First-principles data

When GeCPH6Cl3 in P1, no. 1 is calculated with r²SCAN+rVV10, the DOS effective mass md* of the conduction band is 1.5 m₀, the 300 K effective density of conduction-band states NC is 4.4e+19 cm^-3, the energy separation to the next conduction band is 0.08 eV, the mh is 0.97 m₀, the m*_DOS,h is 1.0 m₀ and the effective density of states in the valence band at 300 K is 2.6e+19 cm^-3.

We ran r²SCAN on CuZrF6 (copper(II) hexafluorozirconate) in P-1, no. 2 and found that its DOS effective mass md* of the conduction band is 20 m₀, its 300 K effective density of conduction-band states NC is 2.3e+21 cm^-3, its energy difference from the first conduction band to the next with the same spin is 3.31 eV, its mh is 27 m₀, its m*_DOS,h is 13 m₀ and its effective density of states in the valence band at 300 K is 1.2e+21 cm^-3.

We ran r²SCAN+rVV10 on CsTlSiSe2S in C2/m and found that its DOS effective mass md* of the conduction band is 1.9 m₀, its 300 K effective density of conduction-band states NC is 6.7e+19 cm^-3, its energy separation to the next conduction band is 0.39 eV, its mh is 1.6 m₀, its m*_DOS,h is 3.3 m₀ and its effective density of states in the valence band at 300 K is 1.5e+20 cm^-3.

When Rb2Zn5P4 in Cmcm is calculated with r²SCAN, the DOS effective mass md* of the conduction band is 0.36 m₀, the 300 K effective density of conduction-band states NC is 5.4e+18 cm^-3, the energy separation to the next conduction band is 0.22 eV, the mh is 0.58 m₀, the m*_DOS,h is 1.5 m₀ and the effective density of states in the valence band at 300 K is 4.7e+19 cm^-3.

When Cs2Se6Y2Zr in C2/m, no. 12 is calculated with r²SCAN+rVV10, the DOS effective mass md* of the conduction band is 0.98 m₀, the 300 K effective density of conduction-band states NC is 2.4e+19 cm^-3, the energy separation to the next conduction band is 0.27 eV, the mh is 0.70 m₀, the m*_DOS,h is 1.7 m₀ and the effective density of states in the valence band at 300 K is 5.7e+19 cm^-3.

We ran r²SCAN+U on Sr4CuMn2O9 in P1 and found that its DOS effective mass md* of the conduction band is 13 m₀, its 300 K effective density of conduction-band states NC is 1.2e+21 cm^-3, its energy difference from the first conduction band to the next with the same spin is 0.08 eV, its spin splitting between the conduction band edges is 0.73 eV, its mh is 20 m₀ and its m*_DOS,h is 7.3 m₀.

When Br3NPu2 in C2/m, no. 12 is calculated with r²SCAN+rVV10, the DOS effective mass md* of the conduction band is 9.4 m₀, the 300 K effective density of conduction-band states NC is 7.2e+20 cm^-3, the energy difference from the first conduction band to the next with the same spin is 0.00 eV, the spin splitting between the conduction band edges is 0.59 eV, the mh is 5.3 m₀ and the m*_DOS,h is 4.9 m₀.

When AlH6La in R-3m, no. 166 is calculated with r²SCAN, the DOS effective mass md* of the conduction band is 0.59 m₀, the 300 K effective density of conduction-band states NC is 1.1e+19 cm^-3, the energy separation to the next conduction band is 0.82 eV, the mh is 0.94 m₀, the m*_DOS,h is 2.5 m₀ and the effective density of states in the valence band at 300 K is 1e+20 cm^-3.

We ran r²SCAN on SiO2 (silica) in P-1, no. 2 and found that its DOS effective mass md* of the conduction band is 0.66 m₀, its 300 K effective density of conduction-band states NC is 1.3e+19 cm^-3, its energy separation to the next conduction band is 1.00 eV, its mh is 9.6 m₀, its m*_DOS,h is 7.3 m₀ and its effective density of states in the valence band at 300 K is 4.9e+20 cm^-3.

We ran r²SCAN on BLiO3Rb2 in C2, no. 5 and found that its DOS effective mass md* of the conduction band is 0.49 m₀, its 300 K effective density of conduction-band states NC is 8.6e+18 cm^-3, its energy separation to the next conduction band is 1.66 eV, its mh is 15 m₀, its m*_DOS,h is 21 m₀ and its effective density of states in the valence band at 300 K is 2.4e+21 cm^-3.

We ran r²SCAN on Rb2KPuF6 in P21/c and found that its DOS effective mass md* of the conduction band is 32 m₀, its 300 K effective density of conduction-band states NC is 4.5e+21 cm^-3, its energy difference from the first conduction band to the next with the same spin is 0.00 eV, its spin splitting between the conduction band edges is 0.57 eV, its m*_DOS,h is 28 m₀ and its effective density of states in the valence band at 300 K is 3.7e+21 cm^-3.

We ran r²SCAN on Cs4F12GaNa2Sc in R-3m, no. 166 and found that its DOS effective mass md* of the conduction band is 1.5 m₀, its 300 K effective density of conduction-band states NC is 4.7e+19 cm^-3, its energy separation to the next conduction band is 0.04 eV, its m*_DOS,h is 26 m₀, its effective density of states in the valence band at 300 K is 3.4e+21 cm^-3 and its valence-band separation Ev1 − Ev2 is 0.05 eV.

We ran r²SCAN+rVV10 on CaPa2S6 in P-31m and found that its DOS effective mass md* of the conduction band is 16 m₀, its 300 K effective density of conduction-band states NC is 1.6e+21 cm^-3, its energy separation to the next conduction band is 0.00 eV, its mh is 1.8 m₀, its m*_DOS,h is 7.8 m₀ and its effective density of states in the valence band at 300 K is 5.5e+20 cm^-3.

We ran r²SCAN on O6OsTlU in Imma, no. 74 and found that its DOS effective mass md* of the conduction band is 8.3 m₀, its 300 K effective density of conduction-band states NC is 6e+20 cm^-3, its energy difference from the first conduction band to the next with the same spin is 0.00 eV, its mh is 1.1 m₀, its m*_DOS,h is 2.8 m₀ and its effective density of states in the valence band at 300 K is 1.2e+20 cm^-3.

When Na5Y4Si4O16F in I-4 is calculated with r²SCAN, the DOS effective mass md* of the conduction band is 0.53 m₀, the 300 K effective density of conduction-band states NC is 9.8e+18 cm^-3, the energy separation to the next conduction band is 0.83 eV, the mh is 9.7 m₀, the m*_DOS,h is 11 m₀ and the effective density of states in the valence band at 300 K is 9.7e+20 cm^-3.

When ClMoSe4 in P-1, no. 2 is calculated with r²SCAN+rVV10, the DOS effective mass md* of the conduction band is 1.3 m₀, the 300 K effective density of conduction-band states NC is 3.6e+19 cm^-3, the energy separation to the next conduction band is 0.34 eV, the mh is 1.5 m₀, the m*_DOS,h is 1.5 m₀ and the effective density of states in the valence band at 300 K is 4.8e+19 cm^-3.

We ran r²SCAN on Pt2S7Y2 in Fd-3m, no. 227 and found that its DOS effective mass md* of the conduction band is 0.84 m₀, its 300 K effective density of conduction-band states NC is 1.9e+19 cm^-3, its energy separation to the next conduction band is 0.00 eV, its mh is 0.79 m₀, its m*_DOS,h is 2.4 m₀ and its effective density of states in the valence band at 300 K is 9.2e+19 cm^-3.

We ran r²SCAN+rVV10 on CaCl6Np in R-3, no. 148 and found that its DOS effective mass md* of the conduction band is 11 m₀, its 300 K effective density of conduction-band states NC is 9.6e+20 cm^-3, its energy difference from the first conduction band to the next with the same spin is 0.00 eV, its spin splitting between the conduction band edges is 0.54 eV, its mh is 14 m₀ and its m*_DOS,h is 11 m₀.

We ran r²SCAN+U on BaKMnO4 in Pnma, no. 62 and found that its DOS effective mass md* of the conduction band is 6.2 m₀, its 300 K effective density of conduction-band states NC is 3.8e+20 cm^-3, its energy difference from the first conduction band to the next with the same spin is 0.00 eV, its spin splitting between the conduction band edges is 0.78 eV, its mh is 4.1 m₀ and its m*_DOS,h is 2.6 m₀.

When chantalite (Al2CaH4O8Si) is calculated with r²SCAN, the DOS effective mass md* of the conduction band is 0.49 m₀, the 300 K effective density of conduction-band states NC is 8.6e+18 cm^-3, the energy separation to the next conduction band is 0.94 eV, the mh is 8.0 m₀, the m*_DOS,h is 11 m₀ and the effective density of states in the valence band at 300 K is 9.7e+20 cm^-3.

When GaO8PaV2 in Cmmm, no. 65 is calculated with r²SCAN, the DOS effective mass md* of the conduction band is 12 m₀, the 300 K effective density of conduction-band states NC is 9.8e+20 cm^-3, the energy difference from the first conduction band to the next with the same spin is 0.14 eV, the mh is 9.8 m₀, the m*_DOS,h is 19 m₀ and the effective density of states in the valence band at 300 K is 2e+21 cm^-3.

We ran r²SCAN+U+rVV10 on Cl6K2RbTi in P1, no. 1 and found that its DOS effective mass md* of the conduction band is 11 m₀, its 300 K effective density of conduction-band states NC is 8.7e+20 cm^-3, its energy difference from the first conduction band to the next with the same spin is 0.02 eV, its spin splitting between the conduction band edges is 0.63 eV, its mh is 24 m₀ and its m*_DOS,h is 10 m₀.

We ran r²SCAN+U on Ba2CoO6Te in Fm-3m, no. 225 and found that its DOS effective mass md* of the conduction band is 0.31 m₀, its 300 K effective density of conduction-band states NC is 4.4e+18 cm^-3, its energy difference from the first conduction band to the next with the same spin is 1.13 eV, its mh is 4.0 m₀, its m*_DOS,h is 3.8 m₀ and its effective density of states in the valence band at 300 K is 1.9e+20 cm^-3.

We ran r²SCAN+rVV10 on ordered Cs0.25K0.75Br in Cmmm, no. 65 and found that its DOS effective mass md* of the conduction band is 0.39 m₀, its 300 K effective density of conduction-band states NC is 6e+18 cm^-3, its energy separation to the next conduction band is 0.86 eV, its mh is 3.2 m₀, its m*_DOS,h is 4.4 m₀ and its effective density of states in the valence band at 300 K is 2.3e+20 cm^-3.

When Ba2H18Mg7 in P-1, no. 2 is calculated with r²SCAN, the DOS effective mass md* of the conduction band is 1.8 m₀, the 300 K effective density of conduction-band states NC is 6.2e+19 cm^-3, the energy separation to the next conduction band is 0.03 eV, the mh is 1.6 m₀, the m*_DOS,h is 1.8 m₀ and the effective density of states in the valence band at 300 K is 6.1e+19 cm^-3.

We ran r²SCAN+rVV10 on Cl3ErHoN in C2/m, no. 12 and found that its DOS effective mass md* of the conduction band is 1.5 m₀, its 300 K effective density of conduction-band states NC is 4.8e+19 cm^-3, its energy separation to the next conduction band is 1.46 eV, its mh is 2.4 m₀, its m*_DOS,h is 8.0 m₀ and its effective density of states in the valence band at 300 K is 5.7e+20 cm^-3.

We ran r²SCAN on InS6Sm3 in Pnnm, no. 58 and found that its DOS effective mass md* of the conduction band is 0.65 m₀, its 300 K effective density of conduction-band states NC is 1.3e+19 cm^-3, its energy separation to the next conduction band is 0.00 eV, its mh is 1.6 m₀, its m*_DOS,h is 3.1 m₀ and its effective density of states in the valence band at 300 K is 1.4e+20 cm^-3.

When Sm2Mo4O15 in P-1 is calculated with r²SCAN, the DOS effective mass md* of the conduction band is 8.3 m₀, the 300 K effective density of conduction-band states NC is 6e+20 cm^-3, the energy separation to the next conduction band is 0.28 eV, the mh is 30 m₀, the m*_DOS,h is 13 m₀ and the effective density of states in the valence band at 300 K is 1.1e+21 cm^-3.

We ran r²SCAN on Li2Se3Zr in C2/m, no. 12 and found that its DOS effective mass md* of the conduction band is 0.68 m₀, its 300 K effective density of conduction-band states NC is 1.4e+19 cm^-3, its energy separation to the next conduction band is 0.39 eV, its mh is 0.71 m₀, its m*_DOS,h is 1.6 m₀ and its effective density of states in the valence band at 300 K is 4.9e+19 cm^-3.

When KTl2MgF5 in Immm is calculated with r²SCAN, the DOS effective mass md* of the conduction band is 1.5 m₀, the 300 K effective density of conduction-band states NC is 4.7e+19 cm^-3, the energy separation to the next conduction band is 0.06 eV, the mh is 4.1 m₀, the m*_DOS,h is 7.2 m₀ and the effective density of states in the valence band at 300 K is 4.8e+20 cm^-3.

When Fr4ZnAs2 in R-3m is calculated with r²SCAN+rVV10, the DOS effective mass md* of the conduction band is 0.22 m₀, the 300 K effective density of conduction-band states NC is 2.6e+18 cm^-3, the energy separation to the next conduction band is 1.49 eV, the mh is 1.1 m₀, the m*_DOS,h is 2.3 m₀ and the effective density of states in the valence band at 300 K is 8.5e+19 cm^-3.

We ran r²SCAN+U on eldfellite (sodium iron(III) sulfate) and found that its DOS effective mass md* of the conduction band is 23 m₀, its 300 K effective density of conduction-band states NC is 2.8e+21 cm^-3, its energy difference from the first conduction band to the next with the same spin is 0.03 eV, its mh is 3.3 m₀, its m*_DOS,h is 4.1 m₀ and its effective density of states in the valence band at 300 K is 2.1e+20 cm^-3.